DFT results

Task: estimate the transition-state theory on optB88-vdW//r2SCAN+rVV10 (no better than guessing on published processes) result for the initial uptake of MoCl5 after the inhibitor 3-hexyne (100 Pa; a full layer wherever it stays) on bare Cu(111) versus amorphous SiO2 with 4.1 OH per nm² (precursor at 10 Pa) (remark: r2SCAN+rVV10 missed its lab check on sticking probabilities; first steps on ideal surfaces, not a film's selectivity; one patch of a glass that a learned potential made; the slab has a lower form; this approach missed its lab check on selectivity; uptake on Cu(111) is rough; uptake on SiO2 may be too low).
Answer: log10 of the uptake selectivity for Cu(111) over SiO$_{2}$ (ratio of rates) at 250 °C 0.0, log10 of the uptake selectivity for Cu(111) over SiO$_{2}$ (ratio of rates) at 400 °C 0.4 and log10 of the uptake selectivity for Cu(111) over SiO$_{2}$ (ratio of rates) at 550 °C 0.3

Q: What does ωB97M-V//PBE0-D3(BJ) give for the gas-phase reaction WF4 + NH3 → WF3(NH2) + HF (remark: not checked against measurements)?
A: The ΔH$_{rxn}$ at 298 K is 44.1 kJ mol⁻¹, the reaction free energy at 298 K and 1 bar is 44 kJ mol⁻¹, the reaction free energy at 500 K and 1 bar is 44 kJ mol⁻¹ and the reaction free energy at 700 K and 1 bar is 44 kJ mol⁻¹.

Q: What does PBEsol ΔSCF on r2SCAN+rVV10 geometries give for a C atom (in C8H12Ir; bonded to H, 2 C and Ir; one of 4 alike) of the adsorbed product of the step O-H* + Ir(EtCp)(cod) → O-Ir(cod)* + EtCpH (cod = 1,5-cyclooctadiene) on α-cristobalite SiO$_{2}$(101) slab with single (Q3) silanols at a coverage of 4.9 nm⁻² (at a coverage of 0.61/nm²) (remark: its lab check passed, but had no case like this; the product may have lower forms)?
A: The C 1s BE (vs. E$_{vac}$ of the adsorbate-free surface, one-point calibration to experiment) is 290.04 eV.

Task: estimate the r²SCAN result for La substituting for Hf paired with an interstitial H atom in ordered Hf$_{0.5}$Zr$_{0.5}$O$_{2}$ in Pc, #7 (polar orthorhombic phase, Hf and Zr in alternate (001) planes, charge 0, C1 symmetry, atom: the defect's H, with 1 O, 1 Zr, 1 Hf and 1 La as neighbours).
Answer: single-atom spring constant k$_{max}$ along the stiffest direction with all other atoms clamped 44.8 eV/Å², self-force constant along the middle principal axis with the rest of the lattice frozen 3.15 eV/Å², on-site force constant along the softest direction (all other atoms fixed) 1.65 eV/Å² and decrease in harmonic zero-point energy on replacing hydrogen with deuterium 89 meV